Mo2SSeTe2 [P3m1, no. 156] by r2SCAN+SOC -> computed E_g (direct) 0.148 eV
Zn2GeSiSb4 [I-4] by r2SCAN+D3(BJ) -> formation energy per atom -0.01 eV/atom
Cs2YbCl4 [I4/mmm], at 1.5 GPa by N12 (remark: 4f levels left out) -> computed E_g (direct) 5.699 eV
GaMg2AgTe4 [I-42m, no. 121] by evGW0@PBEsol -> computed energy gap 2.26 eV
GaAuNiLa [R3m, no. 160] by HSE06 -> V/N 20.5 Å³ per atom
Bi2Sn2Te2S3 [Cm, no. 8] by HISS -> hole effective mass m_h* harmonically averaged over directions 0.223 m_e
Ga3NPAs [P3m1, no. 156], under an applied pressure of 10 GPa by vdW-DF-cx -> mean density of states in a window of roughly ±0.2 eV centred on E_F 0.080 states/eV per atom
VScF6 [Fm-3m, no. 225] by HSE06 -> largest local spin magnetic moment μ_spin 1.884 μB
CuSc3O6 [P-1, no. 2], at the lattice parameters of Gd3CuO6 by HSE06 -> computed E_g (direct) 2.123 eV
Cd3Ir2Fe [P4/mmm, no. 123] by MACE-MPA-0 (machine-learned potential) (remark: not the ground state) -> c11 119.9 GPa, c12 133.2 GPa, c13 135.7 GPa, c33 167.0 GPa, c44 92.59 GPa
GaIrNb [P-62m, no. 189] by PBEsol -> lowest ω_opt(Γ) (< 0 if imaginary) 94.06 cm^-1, phonon-limited in-plane resistivity ρ_ab at 300 K 53.38 μΩ cm, ρ_ph(300 K) along c 31.23 μΩ cm, electron-phonon coupling constant λ 0.452, electron mean free path at 300 K 5.745 nm
Fe5W3 [P4/mmm, no. 123] by r2SCAN -> lowest ω_opt(Γ) (< 0 if imaginary) 81.67 cm^-1
VMgNaO4 [Cmcm, no. 63] by r2SCAN -> κ_l,avg (300 K) 3.129 W/mK, isotopically pure lattice thermal conductivity κ_pure at 300 K, averaged over x, y and z 3.135 W/mK
Pb2STe [R-3m], at 2 GPa by r2SCAN+rVV10 -> lowest ω_opt(Γ) (< 0 if imaginary) 56.41 cm^-1
NbTaSi2C4 [P3m1, no. 156], (10-10) plane strained biaxially by -4.5%, remaining dimensions unchanged by PBEsol -> lowest ω_opt(Γ) (< 0 if imaginary) 46.02 cm^-1
I8BrCl3 [P1, no. 1] by PET-OMat-S+D3(BJ) (machine-learned potential) -> bulk elastic modulus 9 GPa